With HSE06 (partly with r²SCAN force constants) + T-matrix and Boltzmann transport, we obtain for an yttrium atom occupying an indium lattice site in rhombohedral ZnInGaO4 (R3m, No. 160) (ordered model, neutral, 1e20 defects/cm³, averaged over directions) (remark: the same calculation in r2SCAN missed its lab check; the real, disordered material conducts heat much less well) a lattice thermal conductivity κL at 300 K in the mass-only approximation for defect scattering of 25.1 W/m·K and a κ_lat at 300 K with the defect modeled as a pure force-constant perturbation of 24.6 W/m·K.
Calculations on an indium atom occupying a silicon lattice site in beta-Si3N4 (P6_3/m, No. 176) (charge -1, no free-carrier scattering, 1e20 defects/cm³, averaged over directions) with PBEsol (partly with r²SCAN force constants) + T-matrix and Boltzmann transport (remark: the same calculation in r2SCAN missed its lab check on dopants that give free carriers; the defect's scattering is probably a little low; may not be converged in the phonon mesh; this method makes the pure crystal's conductivity far too high) yield a κ_lat at 300 K with the defect modeled as a pure force-constant perturbation of 82.1 W/m·K.
With HSE06 (partly with r²SCAN force constants) + T-matrix and Boltzmann transport, we obtain for a germanium atom occupying an aluminum lattice site in sapphire (Al2O3) (charge -3, Ge relaxed off the site, no free-carrier scattering, 1e20 defects/cm³, averaged over directions) (remark: the same calculation in r2SCAN missed its lab check on dopants that give free carriers; the defect's scattering is probably a little low; may not be converged in the phonon mesh) a 300 K lattice thermal conductivity with phonon MFPs boundary-limited to 20 nm of 8.86 W/m·K, a 300 K lattice thermal conductivity with phonon MFPs boundary-limited to 100 nm of 12.6 W/m·K and a 300 K lattice thermal conductivity with phonon MFPs boundary-limited to 1000 nm of 17.7 W/m·K.
Calculations on a phosphorus atom occupying a gallium lattice site in GaAs (neutral, 1e20 defects/cm³) with r²SCAN + T-matrix and Boltzmann transport (remark: this method missed its lab check) yield a 300 K lattice thermal conductivity with phonon MFPs boundary-limited to 20 nm of 5.11 W/m·K, a 300 K lattice thermal conductivity with phonon MFPs boundary-limited to 100 nm of 8.72 W/m·K and a 300 K lattice thermal conductivity with phonon MFPs boundary-limited to 1000 nm of 12.0 W/m·K.
With HSE06 (partly with r²SCAN force constants) + T-matrix and Boltzmann transport, we obtain for a silver atom occupying a silicon lattice site in zinc blende SiC (neutral, 3 unpaired electrons, 1e20 defects/cm³) (remark: the same calculation in r2SCAN missed its lab check; leaves out scattering by the defect's spin or reorientation; may not be converged in the phonon mesh; from a small supercell, whose images affect the defect strongly) a 300 K lattice thermal conductivity with phonon MFPs boundary-limited to 20 nm of 30.6 W/m·K, a 300 K lattice thermal conductivity with phonon MFPs boundary-limited to 100 nm of 67.5 W/m·K and a 300 K lattice thermal conductivity with phonon MFPs boundary-limited to 1000 nm of 108 W/m·K.
Calculations on interstitial Cu in diamond cubic Si (Fd-3m) (charge +1, no free-carrier scattering) with PBEsol (partly with r²SCAN force constants) + T-matrix and Boltzmann transport (remark: the same calculation in r2SCAN missed its lab check on dopants that give free carriers) yield a phonon thermal conductivity at 300 K and a defect density of 1 × 10¹⁷ cm⁻³ of 130 W/m·K, a lattice thermal conductivity (LTC) with 1 × 10^18 defects/cm^3 at T = 300 K of 125 W/m·K, a κph (T = 300 K, n_def = 1 × 10¹⁹ cm⁻³) of 108 W/m·K, a phononic thermal conductivity at 300 K with 1 × 10²⁰ defects per cubic centimeter of 66.1 W/m·K and a phonon heat conductivity for 1 × 10²¹ defects per cubic centimeter at 300 K of 25.5 W/m·K.
Calculations on a tin atom occupying an aluminum lattice site in AlN (charge -1, no free-carrier scattering, 1e20 defects/cm³, averaged over directions) with HSE06 (partly with r²SCAN force constants) + T-matrix and Boltzmann transport (remark: the same calculation in r2SCAN missed its lab check on dopants that give free carriers) yield a lattice thermal conductivity κL at 300 K in the mass-only approximation for defect scattering of 141 W/m·K.
Calculations on a carbon atom occupying a gallium lattice site in alpha-Ga2O3 (R-3c, No. 167) (charge +1, C relaxed off the site, no free-carrier scattering, 1e20 defects/cm³, averaged over directions) with PBEsol (partly with r²SCAN force constants) + T-matrix and Boltzmann transport (remark: the same calculation in r2SCAN missed its lab check on dopants that give free carriers; the defect's scattering is probably a little low) yield a 300 K lattice thermal conductivity with phonon MFPs boundary-limited to 20 nm of 4.88 W/m·K, a 300 K lattice thermal conductivity with phonon MFPs boundary-limited to 100 nm of 7.10 W/m·K and a 300 K lattice thermal conductivity with phonon MFPs boundary-limited to 1000 nm of 10.2 W/m·K.
With PBEsol (partly with r²SCAN force constants) + T-matrix and Boltzmann transport, we obtain for Pt on Ge's site in diamond-cubic Ge (Fd-3m) (neutral) (remark: the same calculation in r2SCAN missed its lab check; rough, as its electronic state depends on the k-points; the host's gap nearly or wholly closes in this functional; rough, as an atom is too loosely held to be harmonic; the force constants are rough) a phonon thermal conductivity at 300 K and a defect density of 1 × 10¹⁷ cm⁻³ of 48.4 W/m·K, a lattice thermal conductivity (LTC) with 1 × 10^18 defects/cm^3 at T = 300 K of 43.5 W/m·K, a κph (T = 300 K, n_def = 1 × 10¹⁹ cm⁻³) of 31.5 W/m·K, a phononic thermal conductivity at 300 K with 1 × 10²⁰ defects per cubic centimeter of 13.7 W/m·K and a phonon heat conductivity for 1 × 10²¹ defects per cubic centimeter at 300 K of 3.28 W/m·K.
Calculations on a tantalum atom occupying a zinc lattice site in ZnO (charge +3, no free-carrier scattering, averaged over directions) with r²SCAN + T-matrix and Boltzmann transport (remark: this method missed its lab check on dopants that give free carriers; the defect's scattering is probably a little low) yield a phonon thermal conductivity at 300 K and a defect density of 1 × 10¹⁷ cm⁻³ of 47.9 W/m·K, a lattice thermal conductivity (LTC) with 1 × 10^18 defects/cm^3 at T = 300 K of 46.5 W/m·K, a κph (T = 300 K, n_def = 1 × 10¹⁹ cm⁻³) of 38.4 W/m·K, a phononic thermal conductivity at 300 K with 1 × 10²⁰ defects per cubic centimeter of 19.2 W/m·K and a phonon heat conductivity for 1 × 10²¹ defects per cubic centimeter at 300 K of 5.97 W/m·K.
Calculations on a silver atom occupying an indium lattice site in InP (charge -2, no free-carrier scattering) with HSE06 (partly with r²SCAN force constants) + T-matrix and Boltzmann transport (remark: the same calculation in r2SCAN missed its lab check on dopants that give free carriers; the defect's scattering is probably a little low; the change in the bonds probably reaches beyond the atoms calculated) yield a phonon thermal conductivity at 300 K and a defect density of 1 × 10¹⁷ cm⁻³ of 71.5 W/m·K, a lattice thermal conductivity (LTC) with 1 × 10^18 defects/cm^3 at T = 300 K of 69.8 W/m·K, a κph (T = 300 K, n_def = 1 × 10¹⁹ cm⁻³) of 58.6 W/m·K, a phononic thermal conductivity at 300 K with 1 × 10²⁰ defects per cubic centimeter of 33.8 W/m·K and a phonon heat conductivity for 1 × 10²¹ defects per cubic centimeter at 300 K of 15.7 W/m·K.
With PBEsol (partly with r²SCAN force constants) + T-matrix and Boltzmann transport, we obtain for Cl on O's site in MgO (Fm-3m) (charge +1, no free-carrier scattering, 1e20 defects/cm³) (remark: the same calculation in r2SCAN missed its lab check on dopants that give free carriers; the defect's scattering is probably a little low) a κ_lat at 300 K with the defect modeled as a pure force-constant perturbation of 43.7 W/m·K.
Calculations on interstitial Fe in C (Fd-3m) (charge +1, 1 unpaired electron, no free-carrier scattering, 1e20 defects/cm³) with PBEsol (partly with r²SCAN force constants) + T-matrix and Boltzmann transport (remark: the same calculation in r2SCAN missed its lab check on dopants that give free carriers; leaves out scattering by the defect's spin or reorientation; from a small supercell, whose images affect the defect strongly) yield a 300 K lattice thermal conductivity with phonon MFPs boundary-limited to 20 nm of 54.6 W/m·K, a 300 K lattice thermal conductivity with phonon MFPs boundary-limited to 100 nm of 118 W/m·K and a 300 K lattice thermal conductivity with phonon MFPs boundary-limited to 1000 nm of 190 W/m·K.
With HSE06 (partly with r²SCAN force constants) + T-matrix and Boltzmann transport, we obtain for a copper atom occupying a boron lattice site in cubic BN (F-43m, No. 216) (charge -2, no free-carrier scattering, 1e20 defects/cm³) (remark: the same calculation in r2SCAN missed its lab check on dopants that give free carriers; the defect's scattering is probably a little low; from a small supercell, whose images affect the defect strongly) a 300 K lattice thermal conductivity with phonon MFPs boundary-limited to 20 nm of 55.9 W/m·K, a 300 K lattice thermal conductivity with phonon MFPs boundary-limited to 100 nm of 134 W/m·K and a 300 K lattice thermal conductivity with phonon MFPs boundary-limited to 1000 nm of 231 W/m·K.
With PBEsol (partly with r²SCAN force constants) + T-matrix and Boltzmann transport, we obtain for Ta on B's site in zinc-blende BP (F-43m) (neutral, 2 unpaired electrons) (remark: the same calculation in r2SCAN missed its lab check; leaves out scattering by the defect's spin or reorientation; from a small supercell, whose images affect the defect strongly) a phonon thermal conductivity at 300 K and a defect density of 1 × 10¹⁷ cm⁻³ of 489 W/m·K, a lattice thermal conductivity (LTC) with 1 × 10^18 defects/cm^3 at T = 300 K of 451 W/m·K, a κph (T = 300 K, n_def = 1 × 10¹⁹ cm⁻³) of 300 W/m·K and a phononic thermal conductivity at 300 K with 1 × 10²⁰ defects per cubic centimeter of 103 W/m·K.
Calculations on a chlorine atom occupying an arsenic lattice site in AlAs (charge +2, no free-carrier scattering, 1e20 defects/cm³) with PBEsol (partly with r²SCAN force constants) + T-matrix and Boltzmann transport (remark: the same calculation in r2SCAN missed its lab check on dopants that give free carriers; the defect's scattering is probably a little low; rough, as an atom is too loosely held to be harmonic) yield a 300 K lattice thermal conductivity with phonon MFPs boundary-limited to 20 nm of 5.86 W/m·K, a 300 K lattice thermal conductivity with phonon MFPs boundary-limited to 100 nm of 10.9 W/m·K and a 300 K lattice thermal conductivity with phonon MFPs boundary-limited to 1000 nm of 14.9 W/m·K.
With r²SCAN + T-matrix and Boltzmann transport, we obtain for a molybdenum atom occupying a gallium lattice site in GaN (charge +1, 2 unpaired electrons, no free-carrier scattering, 1e20 defects/cm³, averaged over directions) (remark: this method missed its lab check on dopants that give free carriers; leaves out scattering by the defect's spin or reorientation) a lattice thermal conductivity κL at 300 K in the mass-only approximation for defect scattering of 202 W/m·K.
Calculations on a hafnium atom occupying a gallium lattice site in GaP (charge +1, no free-carrier scattering, 1e20 defects/cm³) with HSE06 (partly with r²SCAN force constants) + T-matrix and Boltzmann transport (remark: the same calculation in r2SCAN missed its lab check on dopants that give free carriers; the defect's scattering is probably a little low; from a small supercell, whose images affect the defect strongly) yield a 300 K lattice thermal conductivity with phonon MFPs boundary-limited to 20 nm of 5.90 W/m·K, a 300 K lattice thermal conductivity with phonon MFPs boundary-limited to 100 nm of 11.3 W/m·K and a 300 K lattice thermal conductivity with phonon MFPs boundary-limited to 1000 nm of 18.7 W/m·K.